{"formula": "polar orthorhombic (Pca21) Hf0.5Zr0.5O2 with La on 6.25% of the cation sites and compensating vacancies on 1.56% of the O sites", "case": "(001) film at -1% biaxial strain, one quasi-random Hf15Zr15La2O63 cell, uniform polarization reversal with the polar and spacer layers swapping roles", "xc": "DFT (LDA)", "remark": "the same calculation in r2SCAN+rVV10 missed its lab check; real films switch at far lower fields", "ideal coercive field from the steepest point of the switching energy profile, forward [MV/cm]": 11.0, "Ec,int from the path's maximum slope, backward direction [MV/cm]": 4.1}
{"formula": "wurtzite-structure AlN with 4.17% of its cation sites occupied by Lu", "case": "fully relaxed, one Al46Lu2N48 SQS, uniform switching through the layered hexagonal (P6_3/mmc) structure", "xc": "DFT-r2SCAN", "remark": "the same calculation in r2SCAN+rVV10 missed its lab check; real films switch at far lower fields", "ideal coercive field from the steepest point of the switching energy profile, forward [MV/cm]": 31.0, "Ec,int from the path's maximum slope, backward direction [MV/cm]": 31.2}
{"formula": "Ge-substituted Pca2₁ ZrO2, 3.12% of cation sites", "case": "no applied stress, one quasirandom Zr31GeO64 supercell, single-domain homogeneous reversal, Pbcm-mediated, O crossing from one side of the cation planes to the other", "xc": "DFT-r2SCAN", "remark": "the same calculation in r2SCAN+rVV10 missed its lab check; real films switch at far lower fields", "ideal coercive field from the steepest point of the switching energy profile, forward [MV/cm]": 15.5, "Ec,int from the path's maximum slope, backward direction [MV/cm]": 15.5}
{"formula": "wurtzite AlN alloyed with Mg and Mo at 12.5% and 4.17% of the cation sites, respectively", "case": "fully relaxed, one Al40Mg6Mo2N48 SQS, uniform switching through the layered hexagonal (P6_3/mmc) structure", "xc": "DFT-r2SCAN", "remark": "the same calculation in r2SCAN+rVV10 missed its lab check; real films switch at far lower fields", "ideal coercive field from the steepest point of the switching energy profile, forward [MV/cm]": 21.2, "Ec,int from the path's maximum slope, backward direction [MV/cm]": 22.0}
{"formula": "wurtzite-structure AlN with 8.33% of its cation sites occupied by Gd", "case": "(0001)-oriented film at -1% epitaxial strain, biaxial, one Al44Gd4N48 special quasirandom structure, uniform switching through the hexagonal layered (h-BN-type) phase", "xc": "DFT-PBEsol", "remark": "the same calculation in r2SCAN+rVV10 missed its lab check; real films switch at far lower fields", "ideal coercive field from the steepest point of the switching energy profile, forward [MV/cm]": 37.1, "Ec,int from the path's maximum slope, backward direction [MV/cm]": 37.0}
{"formula": "polar orthorhombic (Pca21) Hf0.5Zr0.5O2 with Y on 6.25% of the cation sites and compensating vacancies on 1.56% of the O sites", "case": "(001) film at 0% biaxial strain, one quasi-random Hf15Zr15Y2O63 cell, uniform polarization reversal with the polar and spacer layers swapping roles", "xc": "DFT (LDA)", "remark": "the same calculation in r2SCAN+rVV10 missed its lab check; real films switch at far lower fields", "ideal coercive field from the steepest point of the switching energy profile, forward [MV/cm]": 9.9, "Ec,int from the path's maximum slope, backward direction [MV/cm]": 7.4}
{"formula": "wurtzite ZnO with Mg on 16.7% of the cation sites", "case": "(0001) film at -1% biaxial strain, one quasi-random Zn40Mg8O48 cell, uniform polarization reversal through the layered hexagonal structure", "xc": "DFT (LDA)", "remark": "the same calculation in r2SCAN+rVV10 missed its lab check; real films switch at far lower fields", "ideal coercive field from the steepest point of the switching energy profile, forward [MV/cm]": 33.6, "Ec,int from the path's maximum slope, backward direction [MV/cm]": 33.4}
{"formula": "HfO2 (Pca2₁)", "case": "(001) film, +2% biaxial strain, homogeneous switching via the tetragonal phase", "xc": "DFT-r2SCAN", "remark": "the same calculation in r2SCAN+rVV10 missed its lab check; the tetragonal structure is no minimum here, so the path may pass by others; real films switch at far lower fields", "ideal coercive field from the steepest point of the switching energy profile, forward [MV/cm]": 17.0, "Ec,int from the path's maximum slope, backward direction [MV/cm]": 16.8}